formula	symmetry	system	method	remark	energy of substitution [eV]
Al$_{4}$Hf$_{2}$ZrC$_{6}$	R$\bar{3}$m	gallium at the aluminum position (site 1 of 2), 1 of 16 replaced	r2SCAN meta-GGA	-	1.13
PdGeS$_{3}$	C2/m	bismuth at the germanium position, 1 of 6 replaced	HSE06 hybrid DFT	doubtful: it includes the strain energy of another functional's geometry	2.02
orthorhombic RuB$_{2}$	-	phosphorus at the boron position, 1 of 16 replaced	DFT (PBEsol)	-	1.44
hexagonal La2O3	P-3m1	Pb substituting for La, 1 in 18	r2SCAN+rVV10	-	7.18
Ga$_{2}$B$_{3}$P$_{5}$	Imm2	tin at the phosphorus position (next to 1 B), 1 of 15 replaced	DFT-LDA	doubtful: it includes the strain energy of another functional's geometry	2.34
TaW5Mo3	P-1	Hf substituting for Ta, 1 in 4	BEEF-vdW	doubtful: it includes the strain energy of another functional's geometry	0.28
wurtzite-stannite MgCu$_{2}$SiSe$_{4}$	-	carbon at the selenium position (site 3 of 3), 1 of 16 replaced	MACE-MPA-0+D3(BJ) (machine-learned potential)	-	2.77
Zr2PdAu3	P4mm	Cd substituting for Pd, 1 in 4	vdW-DF-cx	doubtful: it includes the strain energy of another functional's geometry	1.60
CaF2-type PtAl$_{2}$	-	iron at the platinum position, 1 of 16 replaced	DFT (PBEsol)	-	2.69
ZrNi$_{4}$Ga	F$\bar{4}$3m	lead at the gallium position, 1 of 4 replaced	HSE06 hybrid DFT	-	1.24
wurtzite-derived Zn$_{2}$PN$_{3}$	-	tin at the phosphorus position, 1 of 6 replaced	DFT (PBEsol)	-	4.74
BaSn$_{2}$O$_{3}$	Pca2$_{1}$	arsenic at the oxygen position (site 2 of 3), 1 of 12 replaced	DFT (PBEsol)	-	4.24
ZrSnS$_{2}$Se$_{2}$	Cm	bismuth at the tin position (5-fold site), 1 of 4 replaced	DFT (PBEsol)	-	0.63
Sc$_{2}$Se$_{3}$	C2/c	yttrium at the scandium position (site 1 of 2), 1 of 12 replaced	r2SCAN meta-GGA	-	-0.48
Sc$_{3}$In$_{2}$Te$_{6}$	C2/m	cadmium at the indium position, 1 of 6 replaced	HSE06 hybrid DFT	doubtful: it includes the strain energy of another functional's geometry	0.01
Cu$_{2}$HgGeSe$_{2}$Te$_{2}$	C2	iodine at the tellurium position, 1 of 8 replaced	HSE06 hybrid DFT	-	0.69
MgCdZn$_{2}$Te$_{4}$	Amm2	aluminum at the zinc position, 1 of 8 replaced	DFT (PBEsol)	doubtful	1.03
Pd$_{5}$S$_{2}$	P$\bar{1}$	manganese at the palladium position (10-fold site), 1 of 20 replaced	DFT-LDA	doubtful: it includes the strain energy of another functional's geometry	0.10
Ru$_{9}$Zn$_{7}$Sb$_{8}$	Fm$\bar{3}$m	tin at the antimony position (4-fold site), 1 of 8 replaced	mBEEF	doubtful: it includes the strain energy of another functional's geometry	0.63
Cd$_{2}$GeSiP$_{4}$	I$\bar{4}$	selenium at the phosphorus position, 1 of 20 replaced	DFT (PBEsol)	doubtful	0.41
Cd$_{2}$SnO$_{4}$	Pbam	iridium at the cadmium position, 1 of 8 replaced	r2SCAN+D3(BJ)-ATM	-	4.16
Cu$_{2}$CdSiS$_{2}$Te$_{2}$	Fmm2	antimony at the tellurium position, 1 of 8 replaced	DFT (PBEsol)	-	0.89
layered hexagonal MgMoN$_{2}$	-	germanium at the magnesium position, 1 of 8 replaced	MACE-MPA-0 (machine-learned potential)	-	4.12
Sc$_{2}$Co$_{3}$Si	P6$_{3}$/mmc	indium at the silicon position, 1 of 6 replaced	DFT (PBEsol)	-	2.48